Ba<sub>5</sub>Rh<sub>2</sub>Au [Fmmm, No. 69], neutral V<sub>Rh</sub> center (site 2 of 2), supercell size: 32 atoms, reference: pure elements by DFT (r2SCAN) -> E<sub>f</sub> 0.67 eV
Sr<sub>2</sub>MgIr<sub>3</sub>Sb<sub>4</sub> [P-4m2, No. 115], neutral V<sub>Sr</sub> center, supercell size: 30 atoms, reference: pure elements by hybrid DFT (HSE06) (remark: doubtful: it includes the strain energy of another functional's geometry) -> E<sub>f</sub> 3.92 eV
TiCuAl [P-6m2, No. 187], neutral Cu<sub>Al</sub> center, supercell size: 36 atoms, reference: pure elements by hybrid DFT (HSE06) (remark: doubtful: it includes the strain energy of another functional's geometry) -> E<sub>f</sub> 1.41 eV
Ir2B3 [P63/mmc], neutral O interstitial, 70-atom cell, Ir-rich by DFT-PBEsol (remark: doubtful: the cells may differ in a second way, such as a distortion that only some of them made, so their differences needn't come from the stated change) -> E<sub>f</sub> 0.61 eV
RbNaIrF<sub>6</sub> [P312, No. 149], neutral Na<sub>i</sub> center, supercell size: 27 atoms, reference: pure elements by DFT (r2SCAN) (remark: doubtful) -> E<sub>f</sub> -3.13 eV
NbFeB<sub>4</sub> [P6/mmm, No. 191], neutral V<sub>Nb</sub> center, supercell size: 24 atoms, reference: pure elements by DFT (r2SCAN) -> E<sub>f</sub> 3.34 eV
LaRh<sub>2</sub>P<sub>2</sub> [P3<sub>2</sub>21, No. 154], neutral V<sub>La</sub> center, supercell size: 30 atoms, reference: pure elements by BEEF-vdW (remark: doubtful: it includes the strain energy of another functional's geometry) -> E<sub>f</sub> 3.48 eV
Nb<sub>2</sub>CuAl<sub>3</sub> [R-3m, No. 166], neutral V<sub>Al</sub> center, supercell size: 24 atoms, reference: pure elements by optB88-vdW (remark: doubtful: it includes the strain energy of another functional's geometry) -> E<sub>f</sub> 2.63 eV
La2Ir3Ga [R-3m], neutral Ga vacancy, 24-atom cell, from the pure elements by rev-vdW-DF2 (remark: doubtful: it includes the strain energy of another functional's geometry) -> E<sub>f</sub> 2.65 eV
Pb4Sn3S5Se2 [Cm], neutral Pb-on-Sn antisite (site 3 of 3), 42-atom cell, from the pure elements by rev-vdW-DF2 (remark: doubtful: it includes the strain energy of another functional's geometry) -> E<sub>f</sub> -0.22 eV
In5Ga3Te3Se5 [P1], neutral Se vacancy (site 1 of 5), 32-atom cell, from the pure elements by rVV10 -> E<sub>f</sub> 2.05 eV
Ti<sub>2</sub>Sn<sub>2</sub>SSe<sub>7</sub> [P3m1, No. 156], neutral V<sub>Sn</sub> center (site 1 of 2), supercell size: 36 atoms, reference: pure elements by PET-MAD-S 1.6+D3(BJ) (machine-learned potential) -> E<sub>f</sub> 4.71 eV
YCu2Zn [Pnma], neutral Cu vacancy (9-fold site), 32-atom cell, from the pure elements by PET-OMat-S (machine-learned potential) -> E<sub>f</sub> 0.80 eV
Al<sub>5</sub>As<sub>2</sub>Sb<sub>3</sub> [Cm, No. 8], neutral V<sub>Al</sub> center (site 2 of 5), supercell size: 70 atoms, reference: pure elements by DFT-PBEsol -> E<sub>f</sub> 3.26 eV
Zn<sub>6</sub>S<sub>5</sub>Se [P1, No. 1], neutral S<sub>i</sub> center, supercell size: 36 atoms, reference: pure elements by hybrid DFT (HSE06) (remark: doubtful: it includes the strain energy of another functional's geometry) -> E<sub>f</sub> 2.47 eV
Hf<sub>2</sub>Ti<sub>2</sub>VN<sub>5</sub> [R-3m, No. 166], neutral Hf<sub>V</sub> center, supercell size: 40 atoms, reference: pure elements by hybrid DFT (HSE06) (remark: doubtful: it includes the strain energy of another functional's geometry) -> E<sub>f</sub> -2.08 eV